compound, system, functional, remark, result
Q³ α-cristobalite SiO2(101) surface (4.9 SiOH nm⁻²), "band of the bend of OH bonded to Si (mixed with the bend of OH bonded to Ga; the lower in wavenumber of 2 such; 2 modes per cell) at the reacting site before the step Ga-O-H* + HfCl4 → Ga-O-HfCl3* + HCl (earlier: GaMe3 binds at O-H and loses Me as CH4, then H2O replaces the grafted group's Me with OH, releasing CH4 (twice)), simulation cell of 1.6 nm²", r2SCAN+rVV10, such values missed their lab check in r2SCAN+rVV10, harmonic wavenumber of the band's lowest mode 856 cm-1; harmonic wavenumber of the band's highest mode 867 cm-1
(0001)-oriented α-Al2O3 with a hydroxylated surface (15.3 bridging OH sites/nm²), "band of the bend of OH bonded to two Al (the higher in wavenumber of 2 such; 2 modes per cell) at the reacting site after the step O-H* + HfBr4 → O-HfBr3* + HBr, simulation cell of 1.4 nm²", r2SCAN+rVV10, such values missed their lab check in r2SCAN+rVV10; the product may have lower forms, harmonic wavenumber of the band's lowest mode 936 cm-1; harmonic wavenumber of the band's highest mode 943 cm-1
(0001) surface of β-Si3N4 bearing 6.0 NH2 and 6.0 NH per square nanometer, "band of the Si-N stretch of NH2 bonded to Si (mixed with the Si-N stretch of NH2 bonded to Hf and Si; 2 modes per cell) at the reacting site before the step N-HfCl2(NH2)* + NH3 → N-HfCl(NH2)2* + HCl (earlier: HfCl4 binds at N-H and loses Cl as HCl, then NH3 replaces the grafted group's Cl with NH2, releasing HCl), simulation cell of 1.5 nm²", r2SCAN+rVV10, "such values missed their lab check in r2SCAN+rVV10; less sure, as it couples to atoms that were held", harmonic wavenumber of the band's lowest mode 814 cm-1; harmonic wavenumber of the band's highest mode 819 cm-1
adsorbate-free monoclinic HfO2(-111), "band of the symmetric C-H stretch of CH3 bonded to N (the higher in wavenumber of 2 such; 2 modes per cell) at the reacting site after the step SiMe2(NMe2)2 → SiMe2(NMe2)* + NMe2*, simulation cell of 1.3 nm²", r2SCAN+rVV10, such values missed their lab check in r2SCAN+rVV10; the product may have lower forms, harmonic wavenumber of the band's lowest mode 2979 cm-1; harmonic wavenumber of the band's highest mode 2990 cm-1
bare Ru(0001), "band of the antisymmetric deformation of CH3 bonded to C (4 modes per cell) at the reacting site after the step ZnEt2 → ZnEt* + Et*, 1.0 nm² cell", r2SCAN+rVV10, such values missed their lab check in r2SCAN+rVV10; the product may have lower forms, harmonic wavenumber of the band's lowest mode 1461 cm-1; harmonic wavenumber of the band's highest mode 1483 cm-1
otherwise H-terminated Si(110), "band of the bend of SiH bonded to Ge and two Si (2 modes per cell) beside the reacting site before the step Si2H6(g) → Si2H5* + H* (at two bonded surface atoms (bare Ge and bare Ge)), simulation cell of 1.3 nm²", r2SCAN+rVV10, -, harmonic wavenumber of the band's lowest mode 609 cm-1; harmonic wavenumber of the band's highest mode 639 cm-1
"(OH + H)/AlN(10-10) at full coverage (one OH atop each surface Al, one H atop each surface N)", "band of the antisymmetric C-H stretch of CH3 bonded to N (the lower in wavenumber of 2 such; 5 modes per cell) at the reacting site after the step O-H* + Hf(NMe2)4 → O-Hf(NMe2)3* + HNMe2, simulation cell of 0.9 nm²", r2SCAN+rVV10, noisy force constants; the product may have lower forms, harmonic wavenumber of the band's lowest mode 2921 cm-1; harmonic wavenumber of the band's highest mode 2966 cm-1; harmonic wavenumber (as seen by a field normal to the surface) 2950 cm-1; harmonic wavenumber (as seen by a field parallel to the surface) 2937 cm-1